We ran r2SCANh on Cs₂ZnSiO₄ (space group I4̄) and found that its V/N is 17.0 Å3/atom.
We ran r2SCAN on GdCrC₂ (space group P6₃/mmc) and found that its maximum atomic magnetic moment μ_max is 6.99 μB, its volume magnetization μ_0M is 0.00 T and its magnitude of the spin polarisation P at the Fermi energy is 0.0 %.
We ran r2SCAN+rVV10 on KCaI₃ (space group Cmcm) and found that its mass density is 3.87 g/cc, its energy relative to competing phases is -10 meV/atom and its E_coh per atom is 3.28 eV per atom. When it is measured, the density is 3.81 g/cm³.
When LaPt₅As (space group R3̄m) is calculated with r2SCAN, the mass density is 15.63 g/cc, the E_coh per atom is 5.74 eV per atom and the DOS at the Fermi level is 0.34 per eV per atom.